Calculated properties

r2SCAN run on Al22Mg7O40 [#8], neutral vacancy on the aluminum sublattice, Wyckoff position 2a at (0.14, 0, 0.39), Al-rich limit finished: formation energy E_f = 10.3 eV
r2SCAN run on CuAg2PSe4 [#82], (110) surface plane, Se termination above AgP, from the bulk band edges finished: IP = 5.8 eV